Q: What does SevenNet-l3i5 (machine-learned potential) give for ZrHf3Si8 (space group Amm2)?
A: The lowest ω_opt(Γ) (< 0 if imaginary) is 94.01 cm⁻¹.

Q: What does DFT (PBEsol) give for CoNiSi4 (space group R-3m) (uniaxial strain ∥ [11-20]: +2%)?
A: The DOS near EF (about ±0.4 eV) is 0.211 states/eV per atom, the strain-induced change in total energy is 3.523 meV/atom and the uniaxial tensile stress (negative in compression) is 4.534 GPa.

Task: estimate the vdW-DF-C09 result for Cu2InGaO4 (space group P-3m1) (remark: without LO-TO splitting).
Answer: highest phonon wavenumber at q = 0 (without LO–TO splitting) 723 cm⁻¹

Task: estimate the DFT (LDA) result for MoSeTe3W (space group P3m1) (remark: doubtful: it includes the strain energy of another functional's geometry).
Answer: heat of formation -0.3 eV per atom

Q: What does DFT (r2SCAN) give for K4Ga4SSe7 (space group P3m1) (at 2 GPa)?
A: The DOS near EF (about ±0.4 eV) is 0.829 states/eV per atom.

Q: What does DFT (PBE) give for Br4CsKPd (space group Pmmm)?
A: The calculated band gap Eg is 1.3 eV.

Task: estimate the PBE+D3(BJ) result for Sb2Te3 (space group Pnma).
Answer: lowest ω_opt(Γ) (< 0 if imaginary) 12.08 cm⁻¹

Task: estimate the PET-MAD-S 1.6 (machine-learned potential) result for AuGaSc (space group P63mc).
Answer: lowest ω_opt(Γ) (< 0 if imaginary) 72.54 cm⁻¹

Task: estimate the DFT (PBEsol) result for B2 AlRu (space group Pm-3m) (-3% uniaxial strain along [111]) (remark: without LO-TO splitting).
Answer: highest phonon wavenumber at q = 0 (without LO–TO splitting) 371 cm⁻¹

Q: What does DFT (LDA) give for MoNbS3Se (space group P3m1) (at a pressure of 1.5 GPa)?
A: The DOS near EF (about ±0.4 eV) is 0.363 states/eV per atom.

Task: estimate the GFN1-xTB (tight binding) result for MoNbSe8W2 (space group Pmm2) (-1.5% (010) biaxial strain).
Answer: DOS near EF (about ±0.4 eV) 0.312 states/eV per atom, strain-induced change in total energy 4.475 meV/atom and average in-plane stress (tensile positive) -2.634 GPa

Task: estimate the DFT (r2SCAN) result for ordered Na0.25Rb0.75H (space group Pmmm).
Answer: density 2.468 g/cc, mean NN distance 2.771 angstrom, unit-cell edge length a 3.984 angstrom, b-axis length 5.820 angstrom, lattice constant c 8.226 angstrom and ⟨d⟩ from the Rb site to its 6 NNs 2.930 angstrom

Task: estimate the HSEsol result for a freestanding sheet of MoO10V2W (under an in-plane biaxial strain of +1%).
Answer: calculated band gap Eg 2.5 eV

Task: estimate the PET-OMat-S (machine-learned potential) result for BeSSe2Zn2 (space group P3m1) (remark: without LO-TO splitting).
Answer: highest phonon wavenumber at q = 0 (without LO–TO splitting) 520 cm⁻¹

Q: What does DFT (PBE) give for ordered Zr0.75Ti0.25O2 (space group I-42m) (+1.5% (001) biaxial strain) (remark: doubtful)?
A: The me* is 1.53 m0.

Q: What does DFT (PBE) give for GeN4SiTi (space group Cm) (remark: doubtful: it includes the strain energy of another functional's geometry)?
A: The heat of formation is -0.6 eV per atom.

As measured, unstrained CaO3Sn (orthorhombic perovskite, Pnma) has a band gap of 4.4 eV.
Q: What does DFT (PBEsol) give for CaO3Sn (space group Pm-3m) (using the CaTiO3 cell parameters)?
A: The calculated band gap Eg is 3.2 eV.

Q: What does DFT (PBEsol) give for C4GeSi3Sn2 (space group R3m) (-0.5% (0001) biaxial strain)?
A: The volume per atom is 14 Å^3/atom.

Q: What does Stillinger-Weber (force field) give for Cd2SSe (space group R3m) (+1.5% biaxial strain in the (0001) plane)?
A: The volume per atom is 27 Å^3/atom.

Q: What does SevenNet-l3i5 (machine-learned potential) give for O6PbSrZr2 (space group P4/mmm)?
A: The heat of formation is -2.8 eV per atom.

Measurements on AuSn (P63/mmc) find a formation enthalpy of -30.5 kJ/mol (hexagonal, 298 K).
Task: estimate the DFT (r2SCAN) result for δ-AuSn (space group P63/mmc).
Answer: heat of formation -0.1 eV per atom

Q: What does DFT (PBE) give for CsHINa (space group P4mm)?
A: The density is 3.089 g/cc, the mean NN distance is 2.717 angstrom, the unit-cell edge length a is 4.428 angstrom, the lattice constant c is 7.780 angstrom and the ⟨d⟩ from the Cs site to its 4 NNs is 3.225 angstrom.

Q: What does PW91 give for Cu9NiPt2 (space group P4/mmm) (-3% (110) biaxial strain)?
A: The volume per atom is 12 Å^3/atom.

Q: What does PBE+D3(BJ) give for Al3As2Sb (space group Pm)?
A: The hole effective mass (harmonic mean over directions) is 0.215 m0.

Task: estimate the SevenNet-0 (machine-learned potential) result for Au5CoSn6 (space group P-3m1) (remark: without LO-TO splitting).
Answer: highest phonon wavenumber at q = 0 (without LO–TO splitting) 195 cm⁻¹

Q: What does DFT (PBEsol) give for In2Ga2AlAs5 (space group R3m)?
A: The volume per atom is 25 Å^3/atom.

Task: estimate the DFT (r2SCAN) result for Ag5CrO8Si2 (space group C2).
Answer: largest single-site spin moment (m_max) 2.900 Bohr magnetons

Q: What does DFT (PBE) give for L10 CuNi (space group P4/mmm) (+1% uniaxial strain along [100])?
A: The volume per atom is 12 Å^3/atom.

Task: estimate the DFT (PBEsol) result for CuF8Ir (space group Imm2) (uniaxial strain ∥ [100]: -1.5%).
Answer: largest single-site spin moment (m_max) 1.225 Bohr magnetons, strain-induced change in total energy 1.248 meV/atom and uniaxial tensile stress (negative in compression) -1.615 GPa

Q: What does DFT (PBEsol) give for B1 CaTe (uniaxial strain ∥ [001]: -1%)?
A: The lowest ω_opt(Γ) (< 0 if imaginary) is 159.7 cm⁻¹.

Q: What does PBE+D3 give for CuO2Sn (space group P4mm)?
A: The DOS near EF (about ±0.2 eV) is 0.370 states/eV per atom and the average vF is 3.668 10⁵ m/s.

In the lab, O2Si (P3221) shows a band gap of 9.0 eV (quartz, approximate).
Q: What does PBE+D3(BJ) give for alpha-quartz O2Si (space group P3221)?
A: The calculated band gap Eg is 5.9 eV.